Computed values

m-hafnium dioxide, substitutional S impurity at the O site (SO), on the O site with 3 Hf neighbours at a mean 2.08 Å, net spin 0 μB at charge +2 and 1 μB at charge +1 | DFT-r2SCAN (remark: it has rearranged away from the named sites; one charge is never the lowest (negative U); such values missed their lab check) | emission bandwidth at 0 K for electron capture by a center of charge +2: 0.57 eV
4H-silicon carbide, substitutional Ta impurity at the Si site (TaSi), on the quasi-cubic site of Si, net spin 0 μB at charge +1 and 1 μB at charge 0 | HISS (remark: such values missed their lab check) | emission bandwidth at 0 K for electron capture by a center of charge +1: 0.32 eV | FWHM at 0 K of the luminescence from hole capture by a centre of charge 0: 0.35 eV